Simulation summary

S substituting for Si at the coincidence interface of tetragonal MoSi₂(110) with bilayer graphene, one solute atom per 0.71 nm², matched at 4:13 surface cells, rotated by 13.9°, graphene strained by 2.1% and 1.8% by r2SCAN+rVV10 (remark: not checked against measurements; an idealized interface, with no sites tried inside the graphene; the solute relaxes over 1 Å off that site) → segregation energy at the most stable site, relative to a substitutional site in bulk MoSi₂ (negative = favorable segregation) -1.87 eV
zinc-blende ZnS(110) with one H₂S per top-layer Zn, one third dissociated to SH + H, surface Zn atom (bonded to 3 S, and to S of the adsorbate; 2.1 Å below the adsorbate-free surface's top heavy atom) beside reacted EtSH (bonded to the surface, from which H2S came loose), coverage 0.82 per nm² by r2SCAN+rVV10 (remark: the surface is metastable, as it has a lower form; other products may be lower) → minimum bond distance r_min(Zn–S) 2.29 Å, distance from Zn to its farthest bonded S neighbor 2.34 Å, Zn–S bond length to the adsorbate 2.44 Å
wurtzite zinc oxide, sodium–lithium defect pair (Na_Zn–Liᵢ), in its lowest form at each charge by DD-r2SCAN (remark: not checked against measurements) → relaxation volume in charge state 0 8.7 Å3, rate of change of formation energy with (001) in-plane biaxial tensile strain at charge 0 -80 meV/%, slope of defect formation energy vs. axial tensile strain, uniaxial stress in the [100] direction, q = 0 -22 meV/%
gaseous Cu(acac)(OH2), name: (acetylacetonato)(aqua)copper by binary-encounter-Bethe (BEB) theory on Hartree-Fock orbitals with an ωB97M-V threshold (remark: not checked against measurements; its ionization threshold is unsure) → kiz (Maxwellian, Te = 2 eV) 5.8e-16 m³/s, kiz (Maxwellian, Te = 3 eV) 3.7e-15 m³/s
O₃ adsorbate on fluorinated MgO(111), σ(bridging F) = 13.1 nm⁻², coverage 1.09 per nm², intact by HSE06-D3//r2SCAN+rVV10 (remark: not checked against measurements) → adsorption energy (negative if bound) -0.15 eV
hexagonal titanium diboride (P6/mmm), Zn in solid solution, rich limits set by the pure elements or spontaneous vacancies, ignoring other compounds by DFT (r2SCAN) (remark: not checked against measurements; may not be converged with the cell's size; this route is in doubt) → equilibrium Ea for interstitial diffusion from the ground-state site, Ti-rich 8.42 eV, equilibrium Ea for interstitial diffusion from the ground-state site, B-rich 9.15 eV
[Mn(C₂O₄)(H₂O)₄] = [Mn(C₂O₄)(OH)(H₂O)₃]⁻ + H⁺ in aqueous solution, ligand, in any protonation state: oxalate by ωB97M-V/SMD//B3LYP-D4 with 12 explicit outer waters (remark: this method missed its lab check; the method's mean absolute error on like measurements is 1.6 log units) → negative base-10 logarithm of the acid dissociation constant at 25 °C 10.2, ΔrG° at 25 °C 58.4 kJ/mol
amorphous In-Ga-Zn-O (In:Ga:Zn = 3:2:1), O atom (bonded to 2 In and 1 Ga; 2.79 Å from the defect) at an O vacancy holding one H (charge -1; as H on metal; the missing O was bonded to 2 In and 1 Ga; nearest metals Ga at 1.9 Å, In at 2.3 Å, In at 2.3 Å, In at 3.3 Å and In at 3.5 Å) by DFT (r2SCAN) (remark: such values missed their lab check; a learned potential made the glass; it may ionize in a larger cell; metals trap two of the electrons, and in HSE06 such forms are almost never as stable as charge +1) → electric quadrupole coupling constant C_Q of the O-17 nucleus 4.69 MHz, asymmetry parameter η of the electric field gradient tensor 0.21
bare (0001) surface of α-Al₂O₃, N atom (bonded to H, and to O and Al of the surface; donating an H bond to O) of intact adsorbed NH, coverage 0.73 per nm² by r2SCAN ΔSCF on r2SCAN+rVV10 geometries (remark: not checked against measurements) → N 1s binding-energy shift excluding final-state relaxation, relative to N coordinated to 3 H in gaseous NH₃ 0.80 eV
an extra O atom in amorphous W2N, in one cell, at the most stable site, with nearby atoms W 2.03, W 2.03, W 2.10, W 2.35 Å away, without zero-point energy by PBEsol on rescaled r2SCAN geometries (remark: not checked against measurements; a cell of the glass isn't fully settled; a most stable site has a host atom moved to another place, and a lower one may have been missed; a learned potential made the glass) → dissolution energy per atom from gaseous triplet O₂ at the most stable site -3.06 eV
bare AlN(0001)-2×2 surface with Al adatoms, reaction N2H4(g) → NH2* + NH2* (dissociative adsorption; NH2 goes to the Al adatom and NH2 to the Al rest atom) at an adatom and the nearest rest atom (bare Al and bare Al), 1.00 nm² cell by RPBE//r2SCAN+rVV10 (remark: r2SCAN+rVV10 missed its lab check on barriers; an electron probably moves on adsorption; the surface has already gained unpaired spins) → activation energy from the adsorbed state 0.43 eV
HBr/α-MoO₃(010) adsorption system (3.1 molecules nm⁻², initially clean surface), reaction HBr(g) → HBr(surface, split or whole), 1.29 nm² cell by r2SCAN+rVV10 (remark: not checked against measurements; a rebuilt layer, which a real surface needn't reach; the slab may be too thin) → mean energy of reaction for building up this coverage from zero -0.43 eV, mean ΔE_rxn from 1.5 nm⁻² up to this coverage -0.63 eV